First-principles data

DFT-r2SCAN run on Sr3Ca3Pt3Ag2Au (C2), -1.2% biaxial strain in the (100) plane finished: lattice parameter a = 10.04 angstrom, unit-cell edge length b = 11.06 angstrom, unit-cell parameter c = 6.064 angstrom, density ρ = 7.388 g/cc, average nearest-neighbor distance ⟨dNN⟩ = 2.939 angstrom, shortest Ag nearest-neighbour distance = 2.783 angstrom